C15H10BF2NO (P-1) | r²SCAN+rVV10 | band-gap shift per unit pressure: -66.8 meV/GPa | calculated volumetric deformation potential of the energy gap: 0.91 eV | calculated derivative of the smallest direct gap with respect to ln V: 0.86 eV | hydrostatic bulk modulus: 13.7 GPa
monoclinic CaBiO2F (P21/m) | r2SCAN meta-GGA | band-gap shift per unit pressure: -68.9 meV/GPa | calculated volumetric deformation potential of the energy gap: 2.83 eV | calculated derivative of the smallest direct gap with respect to ln V: -0.44 eV | hydrostatic bulk modulus: 41.1 GPa
monoclinic LiSnF5 (C2/c) | r2SCAN meta-GGA | band-gap shift per unit pressure: -40.4 meV/GPa | calculated volumetric deformation potential of the energy gap: 0.50 eV | calculated derivative of the smallest direct gap with respect to ln V: 0.50 eV | hydrostatic bulk modulus: 12.3 GPa
rhombohedral Rb2BaCr2O8 (R-3m) | r2SCAN meta-GGA | band-gap shift per unit pressure: 1.6 meV/GPa | calculated volumetric deformation potential of the energy gap: -0.06 eV | calculated derivative of the smallest direct gap with respect to ln V: -0.28 eV | hydrostatic bulk modulus: 40.5 GPa